Au2GeTe2 in P2_1/c, #14 by r2SCAN+rVV10 => Bader partial charge averaged over Au sites -0.28 e, Bader partial charge averaged over Ge sites 0.53 e, Bader partial charge averaged over Te sites 0.01 e
Fe2SbSe3 in Pm, #6 by DFT (r2SCAN) => Bader partial charge averaged over Fe sites 0.79 e, Bader partial charge averaged over Sb sites 0.31 e, Bader partial charge averaged over Se sites -0.63 e
La3RhSi3 in C2/m by DFT (r2SCAN) => Bader partial charge averaged over La sites 1.30 e, Bader partial charge averaged over Rh sites -1.35 e, Bader partial charge averaged over Si sites -0.85 e
GaInNiO4 in Imma, #74 by r2SCAN+U => Bader partial charge averaged over Ni sites 1.32 e, Bader partial charge averaged over In sites 1.96 e, Bader partial charge averaged over Ga sites 1.93 e, Bader partial charge averaged over O sites -1.30 e
MoTe4V in P-6m2, #187 by r2SCAN+rVV10 => Bader partial charge averaged over V sites 1.12 e, Bader partial charge averaged over Mo sites 0.68 e, Bader partial charge averaged over Te sites -0.45 e
ClLaMoO4 in P2_1/c, #14 by DFT (r2SCAN) => Bader partial charge averaged over La sites 2.26 e, Bader partial charge averaged over Mo sites 2.79 e, Bader partial charge averaged over O sites -1.07 e, Bader partial charge averaged over Cl sites -0.75 e
KFeRhS3 in P21/m by DFT (r2SCAN) => Bader partial charge averaged over K sites 0.83 e, Bader partial charge averaged over Fe sites 0.91 e, Bader partial charge averaged over Rh sites 0.58 e, Bader partial charge averaged over S sites -0.77 e
K2BiWO4(PO4) in Ibca by DFT (r2SCAN) => Bader partial charge averaged over K sites 0.89 e, Bader partial charge averaged over Bi sites 2.15 e, Bader partial charge averaged over W sites 2.91 e, Bader partial charge averaged over P sites 3.86 e, Bader partial charge averaged over O sites -1.34 e
SbTe4Y5 in I4/mmm, #139 by r2SCAN+rVV10 => Bader partial charge averaged over Y sites 1.64 e, Bader partial charge averaged over Sb sites -1.95 e, Bader partial charge averaged over Te sites -1.56 e
CsMgUBr6 in P-31c by r2SCAN+U => Bader partial charge averaged over Cs sites 0.89 e, Bader partial charge averaged over Mg sites 1.72 e, Bader partial charge averaged over U sites 2.03 e, Bader partial charge averaged over Br sites -0.77 e
CaPdAl5 in P4/mmm by DFT (r2SCAN) => Bader partial charge averaged over Ca sites 1.15 e, Bader partial charge averaged over Pd sites -3.71 e, Bader partial charge averaged over Al sites 0.51 e
monoclinic KO8W2Yb by DFT (r2SCAN) => Bader partial charge averaged over K sites 0.88 e, Bader partial charge averaged over Yb sites 2.26 e, Bader partial charge averaged over W sites 3.09 e, Bader partial charge averaged over O sites -1.16 e
AsAuCl6Fr2 in Fm-3m, #225 by r2SCAN+rVV10 => Bader partial charge averaged over Fr sites 0.89 e, Bader partial charge averaged over Au sites 0.52 e, Bader partial charge averaged over As sites 1.24 e, Bader partial charge averaged over Cl sites -0.59 e
K3NbO8 in I-42m, #121 by DFT (r2SCAN) => Bader partial charge averaged over K sites 0.88 e, Bader partial charge averaged over Nb sites 2.76 e, Bader partial charge averaged over O sites -0.68 e
Au2Ba5Pt2 in Cmce, #64 by DFT (r2SCAN) => Bader partial charge averaged over Ba sites 1.18 e, Bader partial charge averaged over Pt sites -1.59 e, Bader partial charge averaged over Au sites -1.35 e
HgS in Pmmn, #59 by r2SCAN+rVV10 => Bader partial charge averaged over Hg sites 0.55 e, Bader partial charge averaged over S sites -0.55 e
Ca2CrMnN4 in Pmmn, #59 by DFT (r2SCAN) => Bader partial charge averaged over Ca sites 1.50 e, Bader partial charge averaged over Mn sites 1.28 e, Bader partial charge averaged over Cr sites 1.74 e, Bader partial charge averaged over N sites -1.50 e
Ca2AgAtO6 in R3 by DFT (r2SCAN) => Bader partial charge averaged over Ag sites 0.84 e, Bader partial charge averaged over Ca sites 1.62 e, Bader partial charge averaged over At sites 3.12 e, Bader partial charge averaged over O sites -1.20 e
Na2AmCl6 in P42/mnm by r2SCAN+rVV10 => Bader partial charge averaged over Na sites 0.89 e, Bader partial charge averaged over Am sites 2.18 e, Bader partial charge averaged over Cl sites -0.66 e
F2OPd2 in I4_1/amd, #141 by DFT (r2SCAN) => Bader partial charge averaged over Pd sites 1.04 e, Bader partial charge averaged over O sites -0.88 e, Bader partial charge averaged over F sites -0.61 e
CuMgO2 in Cmmm, #65 by r2SCAN+U => Bader partial charge averaged over Cu sites 0.92 e, Bader partial charge averaged over Mg sites 1.75 e, Bader partial charge averaged over O sites -1.33 e
Ag6In2Sn in P-1, #2 by DFT (r2SCAN) => Bader partial charge averaged over Ag sites -0.14 e, Bader partial charge averaged over In sites 0.34 e, Bader partial charge averaged over Sn sites 0.18 e
B4NiTm in Pbam, #55 by DFT (r2SCAN) => Bader partial charge averaged over Tm sites 1.74 e, Bader partial charge averaged over Ni sites 0.22 e, Bader partial charge averaged over B sites -0.49 e
Ni3SiZn2 in Cmmm, #65 by DFT (r2SCAN) => Bader partial charge averaged over Ni sites -0.34 e, Bader partial charge averaged over Zn sites 0.28 e, Bader partial charge averaged over Si sites 0.45 e
ordered K1.5Na0.5HfS3 in C2/m, #12 by DFT (r2SCAN) => Bader partial charge averaged over K sites 0.80 e, Bader partial charge averaged over Na sites 0.86 e, Bader partial charge averaged over Hf sites 2.29 e, Bader partial charge averaged over S sites -1.31 e
C16H12F5NO2 in P2_1, #4 by r2SCAN+rVV10 => Bader partial charge averaged over C sites 0.38 e, Bader partial charge averaged over H sites 0.08 e, Bader partial charge averaged over O sites -1.20 e, Bader partial charge averaged over N sites -1.34 e, Bader partial charge averaged over F sites -0.67 e
Cr2MnO8Rb in P-1, #2 by r2SCAN+U => Bader partial charge averaged over Rb sites 0.92 e, Bader partial charge averaged over Mn sites 1.95 e, Bader partial charge averaged over Cr sites 2.21 e, Bader partial charge averaged over O sites -0.91 e
Ca2CoSi in R3m, #160 by r2SCAN+rVV10 => Bader partial charge averaged over Ca sites 1.01 e, Bader partial charge averaged over Co sites -1.25 e, Bader partial charge averaged over Si sites -0.77 e
AgAs2O8Ta in P-3m1, #164 by DFT (r2SCAN) => Bader partial charge averaged over Ag sites 0.76 e, Bader partial charge averaged over Ta sites 3.15 e, Bader partial charge averaged over As sites 2.91 e, Bader partial charge averaged over O sites -1.22 e
As4CoF18 in P2_1/c, #14 by r2SCAN+U+rVV10 => Bader partial charge averaged over Co sites 1.61 e, Bader partial charge averaged over As sites 2.68 e, Bader partial charge averaged over F sites -0.69 e
Ca6MgZn2 in Immm, #71 by DFT (r2SCAN) => Bader partial charge averaged over Ca sites 1.14 e, Bader partial charge averaged over Mg sites -2.23 e, Bader partial charge averaged over Zn sites -2.30 e
Ca3Mg7Sn4 in C2/m, #12 by DFT (r2SCAN) => Bader partial charge averaged over Ca sites 1.36 e, Bader partial charge averaged over Mg sites 1.11 e, Bader partial charge averaged over Sn sites -2.96 e